Computed values

| Compound | Case | Theory | Remark | Adsorption energy E$_{ads}$ (negative = exothermic) [eV] |
|---|---|---|---|---|
| EtOH adsorbed on amorphous SiO2 with 4.1 Si-CH3 per nm² | molecularly adsorbed at 0.69 per nm² | r²SCAN+rVV10 | not checked against measurements; one small patch, and a learned potential made the glass | -0.50 |